Simulation summary

Fe on Sn's site in rutile SnO2 [P42/mnm] (charge +1, spin 3/2, about D2h symmetry, nucleus: Sn with 6 O at 2.06 to 2.08 Å, 5.74 Å from the atom with the most spin, mean of 8 alike) was studied in DD-PBE0 on HSE06 geometries (remark: the ground state is unsure; the isotropic part lacks core polarization), where its Fermi contact term of the ¹¹⁹Sn hyperfine interaction equals -3.15 MHz and its anisotropic ¹¹⁹Sn hyperfine coupling constant b (A∥ = a + 2b) equals -0.12 MHz.
Within DD-PBE0 on HSE06 geometries, the Sn–vacancy pair in diamond cubic silicon [Fd3̄m] (charge 0, spin 1, about D3d symmetry, nucleus: Sn with 6 Si at 2.86 Å, part of the defect, 2.86 Å from the atom with the most spin) (remark: the ground state is unsure; the isotropic part lacks core polarization) is found to have a Fermi contact term of the ¹¹⁹Sn hyperfine interaction of 340 MHz and an anisotropic ¹¹⁹Sn hyperfine coupling constant b (A∥ = a + 2b) of -5.16 MHz.
A defect pair of a native O interstitial and a Sn-for-Si substitution in alpha-quartz silica (charge +2, spin 1, about C1 symmetry, nucleus: Sn with 5 O at 1.88 to 2.39 Å, part of the defect, 3.42 Å from the atom with the most spin) was studied in PBEsol on HSE06 geometries (remark: the isotropic part lacks core polarization), where its Fermi contact term of the ¹¹⁹Sn hyperfine interaction equals 12.5 MHz and its anisotropic ¹¹⁹Sn hyperfine coupling constant b (A∥ = a + 2b) equals -0.64 MHz.
Within PBEsol on HSE06 geometries, Sn on Zn's site next to a vacancy of Zn in wurtzite ZnO [P63mc] (charge +2, spin 1, about Cs symmetry, nucleus: Sn with 5 O at 1.93 to 2.33 Å, part of the defect, 4.42 Å from the atom with the most spin) (remark: the isotropic part lacks core polarization) is found to have a Fermi contact term of the ¹¹⁹Sn hyperfine interaction of 12.0 MHz and an anisotropic ¹¹⁹Sn hyperfine coupling constant b (A∥ = a + 2b) of -0.15 MHz.
Within PBEsol on HSE06 geometries, Sn on Hf's site next to a vacancy of O in monoclinic HfO2 [P21/c] (charge -1, spin 1/2, on the O site with 3 Hf at a mean 2.08 Å, about C1 symmetry, nucleus: Sn with 3 O at 2.12 to 2.44 Å, part of the defect and with the most spin) (remark: the isotropic part lacks core polarization) is found to have a Fermi contact term of the ¹¹⁹Sn hyperfine interaction of -8311 MHz and an anisotropic ¹¹⁹Sn hyperfine coupling constant b (A∥ = a + 2b) of -291 MHz.